Computed values

amorphous SiO₂ with a surface OH density of 4.1 nm⁻², reaction O-H* + SiH2(NEt2)2 → O-SiH(NEt2)2* + H2 (first ligand exchange), simulation cell of area 1.45 nm²; RPBE//r2SCAN+rVV10 (remark: not checked against measurements; one patch of a glass that a learned potential made); ΔE_ads of the pre-reaction complex (negative when bound): 0.23 eV; E_rxn (non-interacting reactants to non-interacting products): -0.48 eV; ΔE_rxn (separated reactants → separated products, best site found): -0.65 eV; reaction energy from isolated reactants to adsorbed products (before desorption): -0.44 eV; ΔE for desorption of the volatile product: -0.04 eV
Si0.5Ge0.5(100)-(2×1), with one H on each dimer atom, etch step (*Si)2(*SiH)GeH + HCl(g) → (*Si)2GeHCl + *SiH2 (HCl breaking the Ge-Si dimer bond), at a site where one Ge atom starts bonded to H at 1.54, Si at 2.40, Si at 2.41, Si at 2.44 Å, 1.22 nm² cell; ωB97M-V//r2SCAN+rVV10 (remark: not checked against measurements; one random arrangement of the alloy); ΔE_ads before reaction (negative if bound): -0.16 eV; reaction energy from the separated reactants to the product: -0.68 eV
clean Si(001)-(2×1) surface, εxx = εyy = −3.0%, reaction GeH4(g) → GeH3* + H* (dissociative adsorption) at the two atoms of one dimer (bare Si and bare Si), surface supercell of 2.22 nm²; RPBE//r2SCAN+rVV10 (remark: not checked against measurements); adsorption energy of the reactant before it reacts (negative values mean binding): -0.02 eV; reaction energy relative to the separated reactants: -1.71 eV